DFT results

DFT-LDA gives a (100)-oriented surface of Li$_{2}$HfO$_{3}$ in C2/m, #12 (slab thickness = 18.7 Å) an electron affinity of 2.14 eV. WC predicts that the (100) surface of gamma-P3N5 in Imm2 (6.5 Å film) has a calculated band gap of 0.00 eV. In the lab, P3N5 (amorphous) shows an optical gap of 5.1 eV (film, approximate value). BLYP gives a (100)-cut slab of GaAlO$_{3}$ (approximately 12 Å thick, indexed in the ordered unit cell, with Sc on the outermost Al sites) an ionization energy of 6.27 eV. r2SCAN+D3(BJ)-ATM gives the (100) surface of NbSiAs in P4/nmm (10.4 Å film) a vacuum work function of 4.47 eV. DFT (PBE) gives Zr substituting for Ti in HfTiN2 in P4/mmm (25% Zr) a DOS within ~0.4 eV of E$_{F}$ of 0.397 states/eV per atom. HSEsol predicts that a (110) film of InAs (about 9 Å thick) has an electron affinity of 3.87 eV. PBE+rVV10L gives a neutral Li interstitial in SiSn in F-43m (32-atom cell) a calculated largest energy gap near the Fermi level of 0.484 eV and a calculated energy of the lowest unoccupied state relative to the highest occupied state of 0.000 eV. SevenNet-0 (machine-learned potential) predicts that a neutral missing S atom (v$_{\mathrm{S}}$) in ZnS in I-4m2, #119 ((001) biaxial strain ε = -1%, 32-atom cell, S-rich limit) has an E$_{f}$ of 4.00 eV. r2SCAN+rVV10 gives rock-salt YN in Fm-3m, #225 a longitudinal sound speed in the polycrystalline material of 7.699 km/s, a polycrystalline shear wave velocity of 4.724 km/s and an elastic Debye temperature θ$_{D}$ of 635.4 K. DFT (PBE) predicts that alpha-cristobalite GeO$_{2}$ in P4$_{1}$2$_{1}$2, #92 has a calculated band gap of 3.48 eV. As measured, GeO2 (amorphous) has an optical gap of 5.63 eV. PET-OMat-S+D3(BJ) (machine-learned potential) gives InSbSTe$_{2}$ in R3m, #160 (remark: doubtful: the cell is unstable against strain in DFT) a G$_{H}$ of 9.35 GPa, an isotropic Young's modulus in the Voigt–Reuss–Hill (VRH) scheme of 26.01 GPa, an elastic tensor component C$_{11}$ of 64.20 GPa, an elastic tensor component C$_{12}$ of 43.88 GPa, an elastic tensor component C$_{13}$ of 24.87 GPa and an elastic tensor component C$_{33}$ of 51.20 GPa. SevenNet-0 (machine-learned potential) predicts that the (100) surface of CeNi2Ge2 in I4/mmm (4.1 Å film) has a γ$_{surf}$ of 0.91 J m-2. r2SCAN meta-GGA predicts that NaBiO$_{2}$ in I4$_{1}$/amd, #141 has a hole effective mass m$_{h}$* harmonically averaged over directions of 0.241 m_e. revPBE predicts that AgAuSn in I4mm, #107 (remark: doubtful: it includes the strain energy of another functional's geometry) has a ΔH$_{f}$ of 0.02 eV atom⁻¹. DFT (PBEsol) predicts that a N-for-O substitution (N$_{\mathrm{O}}$) (site 2 of 6) in Ga$_{4}$SnSiO$_{10}$ in Amm2, #38 (10% N-doped) has a net μ$_{spin}$ per cell of 1 μ_B and a largest local spin magnetic moment μ$_{spin}$ of 0.570 μ_B. r2SCAN+D3(BJ)-ATM predicts that Sn2GeSiO8 in C2 (remark: doubtful) has a hole effective mass m$_{h}$* harmonically averaged over directions of 4.345 m_e. MACE-MPA-0+D3(BJ) (machine-learned potential) gives a 2D sheet of GeSSe in P3m1, #156 (1L nanosheet) a cleavage energy E$_{cl}$ of 0.47 J m-2. DFT (PBEsol) predicts that a (11-20)-oriented surface of Cd$_{2}$SSe in R-3m, #166 (slab thickness = 7.8 Å) has a γ$_{surf}$ of 0.57 J m-2. DFT-LDA gives Si$_{4}$C$_{3}$Ge in P-4m2, #115 a DOS within ~0.4 eV of E$_{F}$ of 0.160 states/eV per atom. rev-vdW-DF2 gives a (010)-oriented surface of SnGeTe$_{2}$ in Cm, #8 (slab thickness = 8.6 Å) (remark: doubtful: it includes the strain energy of another functional's geometry) a γ$_{surf}$ of 0.34 J m-2. r2SCAN meta-GGA gives W substituting for Mo in Na2MoO4 in I41/amd (1 in 4) (remark: doubtful) a substitution energy E$_{sub}$ of -0.45 eV. DFT (PBE) predicts that diamond-cubic Ge in Fd-3m has a DOS within ~0.4 eV of E$_{F}$ of 0.034 states/eV per atom. DFT (PBE) predicts that a N-for-C substitution (N$_{\mathrm{C}}$) (site 4 of 5) in Hf$_{2}$Ta$_{2}$VC$_{5}$ in R3m, #160 (20% N-doped) has a DOS within ~0.4 eV of E$_{F}$ of 0.300 states/eV per atom. DFT (PBE) predicts that a freestanding sheet of ordered HfTe0.5Se0.5S (remark: doubtful: it includes the strain energy of another functional's geometry) has a mixing energy relative to isostructural HfSeS and HfTeS sheets of 0.845 meV per atom.